First-principles data

- NO on amorphous InGaZnO4 with 6.9 OH/nm², associative (non-dissociative) adsorption at 0.86 nm⁻²: HSE06-D3//r²SCAN+rVV10 (remark: not checked against measurements; one small patch, and a learned potential made the glass; the surface is metastable, as it has a lower form) adsorption energy (negative if bound) -0.25 eV
- SiF2 on beta-Si3N4 (0001) having 6.0 NH2/nm² plus 6.0 NH/nm², associative (non-dissociative) adsorption at 0.67 nm⁻²: r²SCAN+rVV10 (remark: not checked against measurements; at best metastable, as a reacted form is lower in r2SCAN+rVV10) adsorption energy (negative if bound) -1.30 eV
- NEt3 adsorbed on 4H-SiC(0001), with one OH on each top Si atom, associative (non-dissociative) adsorption at 1.02 nm⁻²: ωB97M-V//r²SCAN+rVV10 (remark: not checked against measurements; an idealized termination) adsorption energy (negative if bound) -0.65 eV
- B2H6 adsorbed on α-cristobalite SiO2(101) with 4.9 single silanols per nm², coverage 0.61 per nm², intact: r²SCAN+rVV10 (remark: this method missed its lab check) adsorption energy (negative if bound) -0.29 eV
- Mo((CH3)3CN)2(N(CH3)2)2 adsorbed on Mo(110) precovered with 4.6 O per nm², in-plane cell area 1.75 nm²: RPBE//rev-vdW-DF2 (remark: the same calculation in rev-vdW-DF2 missed its lab check on clean surfaces) adsorption energy (negative if bound) 0.40 eV, change in adsorption energy from the clean surface (positive if weaker) 0.83 eV
- cyclo[CH2CH2CH2CH2CH2CH2CHCH] adsorbed on Rh(211): rev-vdW-DF2 (remark: this method missed its lab check) adsorption energy (negative if bound) -2.08 eV, formation energy (against CH4(g) and H2(g)) 4.78 eV
- SiCl3CH3* on Si-terminated NiSi2(111): optB88-vdW//rev-vdW-DF2 (remark: the same calculation in rev-vdW-DF2 missed its lab check) adsorption energy (negative if bound) -0.52 eV, formation energy (against CH4(g), SiH4(g), HCl(g) and H2(g)) -2.98 eV
- RuCp2 adsorbed on fluorinated monoclinic ZrO2(-111), with 18.0 F per nm², associative (non-dissociative) adsorption at 0.75 nm⁻²: r²SCAN+rVV10 (remark: not checked against measurements; the surface is metastable, as it has a lower form; a bond of the surface opens) adsorption energy (negative if bound) -0.70 eV
- H2O2 on m-HfO2(-111) bearing 2.3 singly coordinated OH, 2.3 bridging OH and 2.3 molecular H2O per nm², associative (non-dissociative) adsorption at 0.76 nm⁻²: rev-vdW-DF2//r²SCAN+rVV10 (remark: not checked against measurements) adsorption energy (negative if bound) -1.25 eV
- AlMe2Cl adsorbed on a free monolayer of MoS2, with one top S in 16 missing, associative (non-dissociative) adsorption at 0.72 nm⁻²: RPA+rSE@PBEsol//r²SCAN+rVV10 (remark: not checked against measurements; counts from the monomer, though the vapour can be largely dimers) adsorption energy (negative if bound) -0.70 eV
- (CH3)3CNH2 adsorbed on Si-terminated tetragonal WSi2(112): r²SCAN+rVV10//rev-vdW-DF2 (remark: the same calculation in rev-vdW-DF2 missed its lab check) adsorption energy (negative if bound) -1.57 eV, formation energy (against CH4(g), NH3(g) and H2(g)) 1.36 eV
- AlMe3 adsorbed on Si(100)-(2×1), with one NH2 and one H on each dimer, and every NH2 on the same side of the row, coverage 0.85 per nm², intact: RPBE-D3//r²SCAN+rVV10 (remark: not checked against measurements; counts from the monomer, though the vapour can be largely dimers) adsorption energy (negative if bound) -1.19 eV